Te at the Hf position in amorphous HfO$_2$ (mean over sites, Fermi level at the valence band's top, against trigonal Te and hcp Hf) was studied in r²SCAN (remark: the same calculation in HSE06 failed its lab check; a learned potential made the glass), where its E$_f$ (q = +2) equals 6.08 eV, its E$_f$ (q = +1) equals 7.81 eV, its E$_f$ (q = 0) equals 8.93 eV and its E$_f$ (q = -1) equals 12.14 eV.

The H interstitial in amorphous Si$_3$N$_4$ (avg. over sites, E$_F$ = 0 at the VBM, H$_2$ molecule reference) was studied in r²SCAN (remark: the same calculation in HSE06 failed its lab check in oxides; a learned potential made the glass), where its E$_f$ (q = +1) equals -1.27 eV, its E$_f$ (q = 0) equals 0.72 eV and its E$_f$ (q = -1) equals 2.12 eV.

Within HSE06, the H interstitial in amorphous Ta$_2$O$_5$ (avg. over sites, E$_F$ = 0 at the VBM, H$_2$ molecule reference) (remark: this method failed its lab check; a learned potential made the glass) is found to have an E$_f$ (q = +1) of -3.74 eV and an E$_f$ (q = -1) of 4.58 eV.

Within r²SCAN, the Ni interstitial in amorphous InGaZnO$_4$ (mean value across sites, Fermi level pinned to the valence band edge, Ni reservoir: fcc metal) (remark: the same calculation in HSE06 failed its lab check; a learned potential made the glass) is found to have an E$_f$ (q = +3) of -2.67 eV, an E$_f$ (q = +2) of -2.39 eV, an E$_f$ (q = +1) of -0.66 eV and an E$_f$ (q = 0) of 1.55 eV.

The Cl interstitial in amorphous In$_2$O$_3$ (avg. over sites, E$_F$ = 0 at the VBM, Cl$_2$ molecule reference) was studied in r²SCAN (remark: the same calculation in HSE06 failed its lab check; a learned potential made the glass), where its E$_f$ (q = +1) equals 0.59 eV, its E$_f$ (q = 0) equals 1.49 eV and its E$_f$ (q = -1) equals 1.91 eV.

Ce at the Si position in amorphous HfSiO$_4$ (averaged over sites, Fermi level at the valence band maximum, referenced to fcc Ce and bulk elemental Si) was studied in r²SCAN (remark: the same calculation in HSE06 failed its lab check; a learned potential made the glass), where its E$_f$ (q = +1) equals -0.31 eV, its E$_f$ (q = 0) equals -0.32 eV and its E$_f$ (q = -1) equals 2.63 eV.

The Ag interstitial in amorphous SiO$_2$ (mean value across sites, Fermi level pinned to the valence band edge, Ag reservoir: fcc metal) was studied in r²SCAN (remark: the same calculation in HSE06 failed its lab check; a learned potential made the glass), where its E$_f$ (q = +1) equals -1.33 eV, its E$_f$ (q = 0) equals 2.75 eV and its E$_f$ (q = -1) equals 8.07 eV.